Rb2VMnF6 (Fm-3m), neutral Rb vacancy, 30-atom cell
functional: r²SCAN
net magnetic moment of the simulation cell (spin only): 7 μB
largest on-site spin moment: 4.615 μB